DFT-r2SCAN gives the (001) surface of BaFe2N2 (space group Ibam) an ionization energy of 1.06 eV. DFT-PBEsol predicts that MoFeSi (space group Pnma) has a volume of 12.3 Å³ per atom. r2SCAN+U predicts that MnFeF$_6$ (space group P2$_1$/c) has a formation energy of -2.70 eV per atom. DFT-r2SCAN gives BaNb$_2$Co$_2$As$_4$ (space group P$\bar{6}$m2) a volume of 20.1 Å³ per atom.